We ran hybrid DFT (HSE06) on Si(110)/TiSi(010) heterointerface with S atoms occupying Si sites (1.59·10¹⁴ at./cm²) (remark: an idealized interface; the same calculation in r2SCAN failed its lab check) and found that its electron barrier is 0.37 eV and its hole barrier is 0.78 eV.